{"formula": "amorphous HfO₂ with 6.7 OH groups/nm²", "case": "O atom (in C4H10O3P; bonded to P; accepting 2 H bonds from O) of reacted BuPO3H2 (split into C4H10O3P (on Hf) and H (on O)), surface coverage 0.42 nm⁻²", "xc": "r2SCAN ΔSCF on r2SCAN+rVV10 geometries", "remark": "its lab check passed, but had no case like this; one small patch, and a learned potential made the glass; other products may be lower", "BE(O 1s) relative to E_vac of the surface prior to adsorption (single-line experimental calibration) [eV]": 535.45, "XPS chemical shift of O 1s from the substrate component [eV]": 1.10, "initial-state O 1s chemical shift referenced to the substrate signal [eV]": 0.02, "final-state relaxation term in BE(O 1s) − BE(substrate O 1s) [eV]": 1.08}
{"formula": "(101) surface of α-cristobalite SiO₂ with a single-silanol density of 4.9 nm⁻²", "case": "surface O atom (bonded to H and Si, and to Ni of the adsorbate; 0.1 Å below the adsorbate-free surface's top heavy atom) beside the adsorbed product of the step O-H* + Ni(acac)2 → O-Ni(acac)* + Hacac, surface coverage 0.61 nm⁻²", "xc": "r2SCAN ΔSCF on r2SCAN+rVV10 geometries", "remark": "its lab check passed, but had no case like this; the product may have lower forms", "BE(O 1s) relative to E_vac of the surface prior to adsorption (single-line experimental calibration) [eV]": 539.32, "XPS chemical shift of O 1s from the substrate component [eV]": 1.35, "initial-state O 1s chemical shift referenced to the substrate signal [eV]": 1.18, "final-state relaxation term in BE(O 1s) − BE(substrate O 1s) [eV]": 0.17}